{"formula": "W3TeS5", "case": "two-dimensional crystal", "xc": "GGA-PBEsol", "average nearest-neighbour interatomic distance [angstrom]": 2.433, "thickness excluding van der Waals radii [angstrom]": 3.518, "a-axis length [angstrom]": 5.528, "average distance from Te to its 3 nearest neighbors [angstrom]": 2.705, "average distance from S to its 3 nearest neighbors [angstrom]": 2.401}